DFT results

Calculations on a neutral missing Ge atom (v_Ge) (next to 3 Ge and 1 Si) in SnGe₅Si₈ [Cm, No. 8] (periodic cell with 42 atoms) with LDA (remark: doubtful: a label or description may not fit the structure that was computed) yield a net spin moment of the cell of 0.498 μB and a largest spin moment on one atom of 0.076 μB.
With PBEsol, we obtain for Pd₃AuSn₆ [R3̄m, No. 166] (remark: without LO-TO splitting) a top optical phonon of 178 cm-1.
Calculations on the (11-20) surface of 15R-ZnS [R3m] (5.7 Å film) with PBEsol yield an electron affinity of 3.46 eV. Measurements on ZnS (zincblende, F-43m) find an electron affinity of 3.9 eV.
Calculations on a film, in (110) orientation, of LaCu₂ (~13 Å thick, outermost Cu replaced by Ge) with PBEsol yield a work function of 3.63 eV.
With r²SCAN, we obtain for a substitutional Sc impurity at the Ti site (Sc_Ti) (site 2 of 2) in La₄Ti₃O₁₂ [R3̄, No. 148] (1-in-6 replacement) a net spin moment of the cell of 0.998 μB and a largest spin moment on one atom of 0.238 μB.
Calculations on CaY₂Au₃ [P4/mmm, No. 123] with optB88-vdW (remark: doubtful: it includes the strain energy of another functional's geometry) yield an energy of formation of -0.94 eV/atom.
With HSE06, we obtain for CaRu₂BSi₂ [P4/mmm, No. 123] a volume of 14.8 Å³/atom.
Calculations on a substitutional Co impurity at the Mg site (Co_Mg) in Mg₂FeO₄ [I4₁/amd, No. 141] (1-in-8 replacement) with PBEsol+SOC yield a density of states within about 0.4 eV of the Fermi level of 0.354 states/eV per atom, a net spin moment of the cell of 16.99 μB, a largest spin moment on one atom of 3.460 μB and a largest orbital moment on one atom, in size of 0.020 μB.
Calculations on a neutral missing Ge atom (v_Ge) in α-cristobalite germania [P4₁2₁2, No. 92] (periodic cell with 24 atoms) with r2SCAN+D3(BJ) yield a theoretical widest gap near the Fermi level of 1.662 eV and a theoretical gap between filled and empty levels of 1.662 eV. Measurements on undoped GeO2 (rutile, P42/mnm) find a band gap of 4.68 eV.
Calculations on neutral antisite Co on the Te sublattice (Co_Te) in CoTeBr [C2/m, No. 12] (36-atom supercell, referenced to the pure elements) with PET-OMat-S (machine-learned potential) (remark: doubtful: it includes the strain energy of another functional's geometry) yield a defect formation energy of 2.72 eV.
Calculations on Pd₄Cu₅ [I4/mmm, No. 139] with r2SCAN+D3(BJ) yield a density of states within about 0.2 eV of the Fermi level of 0.478 states/eV per atom.
Calculations on Pb2STe [R3m] with LDA (remark: doubtful: it includes the strain energy of another functional's geometry) yield an energy of formation of -0.37 eV/atom.
Calculations on Au₂HgSiSSe₃ [Cm, No. 8] with PET-OMat-S (machine-learned potential) (remark: doubtful: it relaxed to a cell whose proportions differ from the given one's by over 8%) yield a volume of 27.1 Å³/atom.
Calculations on Te substituting for S in Cu2CdSiSSe3 [Cm] (1 in 4) with HSE06 yield a theoretical widest gap near the Fermi level of 1.468 eV and a theoretical gap between filled and empty levels of 1.468 eV.
With MS-PBEl, we obtain for the (010) RuCoCu₂Al₅ surface [Imm2, No. 44] (6.2 Å thin film) a net moment of 0.15 μB/atom.
Calculations on Cu substituting for Al in gamma-TiAl [P4/mmm] (1 in 16) with r²SCAN yield a lattice constant a of 2.802 Å, a lattice constant c of 4.055 Å, a mean distance from the doped site to its 12 nearest neighbours of 2.806 Å and a change in volume per atom of -0.830 %.